DFT results

| formula | space group | system | theory | mean distance to the nearest neighbour [Å] | mean distance from the Bi site to its 4 nearest neighbours [Å] |
|---|---|---|---|---|---|
| InAl3Bi4 | Cm | on the lattice of InAl3Sb4 | r2SCAN | 2.688 | 2.716 |